First-principles data

compound & case & theory & remark & result \\
\hline
amorphous Ga-Zn oxide (Ga:Zn = 2:1) & O atom (bonded to 1 Ga and 2 Zn; 3.73 Å from the defect) at an O vacancy (charge 0; the missing O was bonded to 2 Ga and 1 Zn; nearest metals Ga at 1.6 Å, Zn at 1.8 Å, Ga at 2.3 Å, Ga at 2.5 Å and Zn at 3.4 Å) & LAK on r2SCAN geometries & such values missed their lab check; a learned potential made the glass & NQCC C_Q for ¹⁷O 3.89 MHz \\
amorphous Ga-Zn-O with Ga:Zn = 1:1 & O atom (bonded to 2 Ga and 1 Zn; 3.38 Å from the defect) at an O vacancy (charge +2; the missing O was bonded to 1 Ga and 3 Zn; nearest metals Ga at 2.1 Å, Zn at 2.2 Å, Zn at 2.3 Å, Zn at 2.4 Å and Zn at 3.7 Å) & LAK on r2SCAN geometries & such values missed their lab check; a learned potential made the glass & NQCC C_Q for ¹⁷O 4.70 MHz \\
amorphous In-Ga-Zn-O (In:Ga:Zn = 3:1:1) & O atom (bonded to 2 In and 2 Zn at 1.99 to 2.14 Å), melt-quench model no. 7, without defects & r2SCAN & such values missed their lab check; a learned potential made the glass; the sign means little, as η is near 1 & NQCC C_Q for ¹⁷O 2.47 MHz; quadrupolar asymmetry 0.91 \\
amorphous In-Zn-O with In:Zn = 1:1 & O atom (of a hydroxyl; neighbours Zn at 2.05 Å (which has 5 O), Zn at 2.05 Å (4 O); H at 0.974 Å; 0.97 Å from the defect) at interstitial H (charge -1; as a hydroxyl; nearest metals Zn at 2.5 Å, Zn at 2.7 Å, In at 2.8 Å, In at 2.8 Å and In at 3.0 Å) & r2SCAN & such values missed their lab check; a learned potential made the glass; it may ionize in a larger cell; metals trap two of the electrons, and in HSE06 such forms are almost never as stable as charge +1 & NQCC C_Q for ¹⁷O -6.27 MHz; quadrupolar asymmetry 0.29 \\